DFT results

crystal	case	functional	remark	C_Q(¹¹⁵In) [MHz]
low-density amorphous InGaZnO₄ (5.53 g/cm³)	In atom (bonded to 6 O at 2.13 to 2.55 Å), defect-free quenched configuration #1	HSE06 on r2SCAN geometries	such values missed their lab check, which had only other elements; a learned potential made the glass; the sign means little, as η is near 1	174